| compound | system | theory | remark | result |
|---|---|---|---|---|
| α-cristobalite SiO2(101) with 4.9 single silanols per nm² | reaction O-Zr(MeCp)2(OMe)* + NH3 → O-Zr(MeCp)2(NH2)* + MeOH (co-reactant's ligand exchange; following O-H* + Zr(MeCp)2Me(OMe) → O-Zr(MeCp)2(OMe)* + CH4; the grafted Zr is bonded to one O of the surface), 1.63 nm² cell | transition-state theory on RPBE//r²SCAN+rVV10 | r2SCAN+rVV10 missed its lab check on barriers | log10 of the rate of crossing the barrier in s⁻¹ (from the gas at 1 Torr, per free site, 100 °C) -6.3; log10 of the rate of crossing the barrier in s⁻¹ (from the gas at 1 Torr, per free site, 200 °C) -4.5; log10 of the rate of crossing the barrier in s⁻¹ (from the gas at 1 Torr, per free site, 300 °C) -3.3; log10 of the rate of crossing the barrier in s⁻¹ (from the gas at 1 Torr, per free site, 400 °C) -2.5; log10 of the rate constant of crossing the barrier in s⁻¹ (from the adsorbed state, 100 °C) 2.1 |
| bare (110) surface of InP | etch step *PH + HCl(g) → Cl (on 1 In) + *PH-H (HCl splitting its H-Cl bond; once the site has reacted with 1 HCl), 1.47 nm² supercell | transition-state theory on r²SCAN+rVV10 | not checked against measurements; a barrierless path may exist | log10 of the rate of crossing the barrier in s⁻¹ (from the gas at 1 Torr, per free site, 250 °C) 3.8; log10 of the rate of crossing the barrier in s⁻¹ (from the gas at 1 Torr, per free site, 600 °C) 3.6; log10 of the rate constant of crossing the barrier in s⁻¹ (from the adsorbed state, 25 °C) -0.7; log10 of the rate constant of crossing the barrier in s⁻¹ (from the adsorbed state, 250 °C) 5.3; log10 of the rate constant of crossing the barrier in s⁻¹ (from the adsorbed state, 600 °C) 8.5 |
| Ge(111), with one H on each top Ge atom | etch step (*Ge)2GeF2 + H2O(g) → (*Ge)GeF2(OH) + *GeH (H2O breaking the Ge-Ge back bond; once the site has reacted with 1 HF), 1.25 nm² cell | transition-state theory on HSE06-D3(BJ)//r²SCAN+rVV10 | r2SCAN+rVV10 missed its lab check on barriers | log10 of the rate of crossing the barrier in s⁻¹ (from the gas at 1 Torr, per free site, 25 °C) -18.9; log10 of the rate of crossing the barrier in s⁻¹ (from the gas at 1 Torr, per free site, 250 °C) -9.9; log10 of the rate of crossing the barrier in s⁻¹ (from the gas at 1 Torr, per free site, 600 °C) -4.9; log10 of the rate constant of crossing the barrier in s⁻¹ (from the adsorbed state, 25 °C) -13.4; log10 of the rate constant of crossing the barrier in s⁻¹ (from the adsorbed state, 250 °C) -2.7 |
| dimerized Si(100)-(2×1) with one terminal Si-F bond per dimer atom | etch step (*Si)2(*SiF)Si• + SF4(g) → (*Si)2(*SiF)SiF + SF3(g) (the dangling bond taking F from SF4), 1.18 nm² supercell | transition-state theory on HSE06-D3(BJ)//r²SCAN+rVV10 with a ωB97M-V cluster correction | r2SCAN+rVV10 missed its lab check on barriers; semilocal DFT tends to lower or remove radicals' barriers | log10 of the rate of crossing the barrier in s⁻¹ (from the gas at 1 Torr, per free site, 25 °C) -0.9; log10 of the rate of crossing the barrier in s⁻¹ (from the gas at 1 Torr, per free site, 250 °C) 0.5; log10 of the rate of crossing the barrier in s⁻¹ (from the gas at 1 Torr, per free site, 600 °C) 1.4; log10 of the rate constant of crossing the barrier in s⁻¹ (from the adsorbed state, 25 °C) 9.4 |
| bare AlN (11-20) surface | reaction N2H4(g) → N2H3* + H* (dissociative adsorption; N2H3 goes to the Al atom and H to the N atom) at two bonded surface atoms (bare Al and bare N), 1.07 nm² surface cell | transition-state theory on rev-vdW-DF2//r²SCAN+rVV10 | r2SCAN+rVV10 missed its lab check on barriers | log10 of the rate of crossing the barrier in s⁻¹ (from the gas at 1 Torr, per free site, 1100 °C) 4.1; log10 of the rate of crossing the barrier in s⁻¹ (from the gas at 1 Torr, per free site, 1350 °C) 3.8; log10 of the rate of crossing the barrier in s⁻¹ (from the gas at 1 Torr, per free site, 1600 °C) 3.6; log10 of the rate constant of crossing the barrier in s⁻¹ (from the adsorbed state, 1100 °C) 8.0; log10 of the rate constant of crossing the barrier in s⁻¹ (from the adsorbed state, 1350 °C) 8.9; log10 of the rate constant of crossing the barrier in s⁻¹ (from the adsorbed state, 1600 °C) 9.6 |
| H-passivated InN(000-1) | reaction H(g) + H* → H2(g) (abstraction by a radical) at a surface N atom, H coverage of 3/4 monolayer, surface supercell of 1.30 nm² | transition-state theory on r²SCAN+rVV10 | this method missed its lab check on barriers; a lower path may exist | log10 of the rate of crossing the barrier in s⁻¹ (from the gas at 1 Torr, per free site, 400 °C) 4.8; log10 of the rate of crossing the barrier in s⁻¹ (from the gas at 1 Torr, per free site, 550 °C) 5.0; log10 of the rate of crossing the barrier in s⁻¹ (from the gas at 1 Torr, per free site, 700 °C) 5.1 |